DFT results

6-atom Mn cluster on the Rh(111) surface, lowest flat-lying form | PBEsol | shortest Mn-Mn distance within the cluster 2.59 Å | shortest distance to a surface Rh atom 2.44 Å | net Bader charge on the cluster 2.42 e | net Hirshfeld spin moment on the cluster 0.1 μB | adhesion energy against the free cluster frozen in this shape (positive if bound) 17.31 eV
a 3-atom Mn cluster on Mo(110), with half a layer of O in threefold hollows (2×1), lowest form found, including any reaction with the surface | r2SCAN+rVV10 (remark: it reacts with the surface, and a lower structure may well be missing) | shortest Mn-Mn distance within the cluster 2.67 Å | shortest distance to a surface O atom 1.85 Å | net Bader charge on the cluster 2.76 e | net Hirshfeld spin moment on the cluster 4.5 μB | adhesion energy against the free cluster frozen in this shape (positive if bound) 7.98 eV